HSE06@PBE run on sodium lithium hydride NaLi2H3 (P-3m1, #164), (10-10)-oriented surface, 7.9 Å film finished: VBM depth below vacuum = 4.24 eV
WC run on Al1 Ga1 N1 P1(11-20) slab (P3m1, #156), 8.6 Å film finished: VBM depth below vacuum = 4.97 eV
GGA-PBEsol run on indium nitride InN, (10-10)-oriented surface, 15.3 Å film finished: VBM depth below vacuum = 5.19 eV
LDA run on C1 Ge2 Si3(11-20) slab (P3m1, #156), 3.6 Å film finished: VBM depth below vacuum = 5.13 eV
GGA-PBEsol run on alpha-quartz SiO2(0001) slab (P3_121, #152), 9.1 Å film finished: VBM depth below vacuum = 8.40 eV; vs measured: SiO2 (amorphous): ionisation energy 9.4 eV
LDA run on A-type Y2O3(11-20) slab (P-3m1, #164), 11.0 Å film finished: VBM depth below vacuum = 4.69 eV
PBE+D3 run on SiSe2 (I-42d), (110) surface, 6.0 Å film finished: VBM depth below vacuum = 5.96 eV
LDA run on As1 B1 (P-6m2, #187), sheet, 1 layer finished: VBM depth below vacuum = 5.02 eV